According to PBEsol, Ru2FeSi (Fm-3m) has a phonon-limited resistivity at 300 K of 19 μΩ cm.